First-principles data

Crystal  System  Theory  Result
gaseous SbI3⁺  doublet, rearranged, cation of: antimony triiodide  ωB97X-D3(BJ)  shortest Sb–I interatomic distance 2.603 Å
gaseous SbI3⁻  doublet, anion of: antimony triiodide  ωB97X-D3(BJ)  min. Sb-I distance (centre to ligand) 2.690 Å; maximum centre-to-ligand Sb–I distance 2.920 Å; minimum bond angle θ(I–Sb–I) 92 deg; ∠(I–Sb–I)_max 171 deg